chromium(VI) oxide (CrO3) (Ama2) was studied in r²SCAN+rVV10 and r²SCAN, where its strongest IR peak position equals 690 cm-1, its integrated intensity of the strongest infrared absorption band equals 2594 km/mol, its total IR intensity equals 3729 km/mol and its highest LO frequency of the IR-active modes equals 1106 cm-1.
Ca2SrAs2 (P-3m1) was studied in r²SCAN+rVV10 and r²SCAN, where its strongest IR peak position equals 212 cm-1, its integrated intensity of the strongest infrared absorption band equals 704 km/mol, its total IR intensity equals 1343 km/mol and its highest LO frequency of the IR-active modes equals 255 cm-1.
Within r²SCAN, GaIrTiMg (F-43m) is found to have a strongest IR peak position of 154 cm-1, an integrated intensity of the strongest infrared absorption band of 1151 km/mol, a total IR intensity of 1589 km/mol and a highest LO frequency of the IR-active modes of 342 cm-1.
SnMg2SiP4 (I-4) was studied in r²SCAN, where its strongest IR peak position equals 462 cm-1, its integrated intensity of the strongest infrared absorption band equals 1145 km/mol, its total IR intensity equals 3579 km/mol and its highest LO frequency of the IR-active modes equals 488 cm-1.
monoclinic manganese metagermanate was studied in r²SCAN+U and HSE06, where its strongest IR peak position equals 732 cm-1, its integrated intensity of the strongest infrared absorption band equals 553 km/mol, its total IR intensity equals 2993 km/mol and its highest LO frequency of the IR-active modes equals 869 cm-1.
high-pressure clinoenstatite (magnesium metasilicate) (C2/c) was studied in r²SCAN, where its strongest IR peak position equals 930 cm-1, its integrated intensity of the strongest infrared absorption band equals 462 km/mol, its total IR intensity equals 3404 km/mol and its highest LO frequency of the IR-active modes equals 1139 cm-1.
Within r²SCAN+rVV10 and r²SCAN, barium hexaselenohypodiphosphate (Ba2P2Se6) (P21/c) is found to have a strongest IR peak position of 456 cm-1, an integrated intensity of the strongest infrared absorption band of 384 km/mol, a total IR intensity of 1426 km/mol and a highest LO frequency of the IR-active modes of 478 cm-1.
Within r²SCAN, RhYSr3O6 (R-3c) is found to have a strongest IR peak position of 400 cm-1, an integrated intensity of the strongest infrared absorption band of 1577 km/mol, a total IR intensity of 6640 km/mol and a highest LO frequency of the IR-active modes of 600 cm-1.
Within r²SCAN+rVV10 and r²SCAN, BiCa3P (Pnma) is found to have a strongest IR peak position of 294 cm-1, an integrated intensity of the strongest infrared absorption band of 460 km/mol, a total IR intensity of 2375 km/mol and a highest LO frequency of the IR-active modes of 345 cm-1.
Within r²SCAN, Al2Ag2TeS3 (C2) is found to have a strongest IR peak position of 431 cm-1, an integrated intensity of the strongest infrared absorption band of 779 km/mol, a total IR intensity of 2857 km/mol and a highest LO frequency of the IR-active modes of 475 cm-1.
Within r²SCAN+U and HSE06, Zr2CrBa3O9 (C2/m) is found to have a strongest IR peak position of 135 cm-1, an integrated intensity of the strongest infrared absorption band of 3161 km/mol, a total IR intensity of 23517 km/mol and a highest LO frequency of the IR-active modes of 791 cm-1.
tungsten(VI) oxide (WO3) (Pbcn) was studied in r²SCAN, where its strongest IR peak position equals 597 cm-1, its integrated intensity of the strongest infrared absorption band equals 2014 km/mol, its total IR intensity equals 9340 km/mol and its highest LO frequency of the IR-active modes equals 1050 cm-1.